Computed values

compound	symmetry	system	method	result
β-SrCN2	R-3m	O on N's site, in the growth that favours it most	r2SCAN with HSE06 band edges	ΔH$_f$ (E$_F$ = E$_{VBM}$ + E$_g$/2) 1.61 eV
monoclinic NiO$_{11}$P$_4$ (100) surface	P2$_1$/c	top layer O, then P	r2SCAN+U	surface energy 0.31 J/m^2